First-principles data

DFT-r2SCAN gives Sr$_2$TeF$_2$ (space group I4/mmm) a Te 5s orbital occupancy per atom of 1.9, a DOS-weighted average of E − E$_{VBM}$ over occupied Te 5s states of -9.89 eV, a Te 5p orbital occupancy per atom of 5.4, a DOS-weighted average of E − E$_{VBM}$ over occupied Te 5p states of -1.47 eV, a F 2p orbital occupancy per atom of 5.8 and a DOS-weighted average of E − E$_{VBM}$ over occupied F 2p states of -5.84 eV.
r2SCAN+U predicts that Na$_2$AgUCl$_8$ (space group P2/m) has an Ag 4d orbital occupancy per atom of 9.8, a DOS-weighted average of E − E$_{VBM}$ over occupied Ag 4d states of -1.77 eV, a U 6d orbital occupancy per atom of 2.4, a U 5f orbital occupancy per atom of 2.6, a DOS-weighted average of E − E$_{VBM}$ over occupied U 5f states of -2.46 eV and a Cl 3p orbital occupancy per atom of 5.4.
DFT-r2SCAN predicts that K5Bi2F12 (space group C2/m) has a K 3p orbital occupancy per atom of 6.0, a potassium 3p band centre (filled states only, Fermi level at zero) of -11.44 eV, a Bi 6s orbital occupancy per atom of 1.7, a bismuth 6s band centre (filled states only, Fermi level at zero) of -7.62 eV, a Bi 6p orbital occupancy per atom of 1.0 and a bismuth 6p band centre (filled states only, Fermi level at zero) of -4.40 eV.
r2SCAN+rVV10 gives Ba(NH$_3$)$_2$Se$_2$ (space group P$\bar{1}$) a Ba 5p orbital occupancy per atom of 6.0, a DOS-weighted average of E − E$_{VBM}$ over occupied Ba 5p states of -12.39 eV, a N 2p orbital occupancy per atom of 4.3, a DOS-weighted average of E − E$_{VBM}$ over occupied N 2p states of -5.87 eV, a H 1s orbital occupancy per atom of 0.5 and a DOS-weighted average of E − E$_{VBM}$ over occupied H 1s states of -7.72 eV.
DFT-r2SCAN gives Al$_8$Ge (space group I4/mmm) an Al 3p orbital occupancy per atom of 2.0, an aluminum 3p band centre (filled states only, Fermi level at zero) of -4.64 eV, a Ge 4s orbital occupancy per atom of 1.5, a germanium 4s band centre (filled states only, Fermi level at zero) of -7.65 eV, a Ge 4p orbital occupancy per atom of 2.6 and a germanium 4p band centre (filled states only, Fermi level at zero) of -4.32 eV.
DFT-r2SCAN gives PbBiVO5 (space group C2/m) a Bi 6p orbital occupancy per atom of 1.3, a DOS-weighted average of E − E$_{VBM}$ over occupied Bi 6p states of -3.73 eV, a V 3d orbital occupancy per atom of 3.0, a DOS-weighted average of E − E$_{VBM}$ over occupied V 3d states of -3.41 eV, an O 2p orbital occupancy per atom of 4.9 and a DOS-weighted average of E − E$_{VBM}$ over occupied O 2p states of -2.50 eV.
DFT-r2SCAN predicts that ZrSi (space group Pnma) has a Zr 4d orbital occupancy per atom of 3.3, a zirconium 4d band centre (filled states only, Fermi level at zero) of -2.39 eV, a Si 3p orbital occupancy per atom of 2.9 and a silicon 3p band centre (filled states only, Fermi level at zero) of -3.83 eV.
DFT-r2SCAN gives Ca$_2$PtZn$_7$ (space group P$\bar{4}$m2) a Pt 5d orbital occupancy per atom of 9.4, a platinum 5d band centre (filled states only, Fermi level at zero) of -3.20 eV, a Zn 3d orbital occupancy per atom of 10 and a zinc 3d band centre (filled states only, Fermi level at zero) of -7.49 eV.